Calculated properties

We ran PBEsol on ScCN2F [Cmcm] and found that its enthalpy of formation is -1.57 eV atom⁻¹.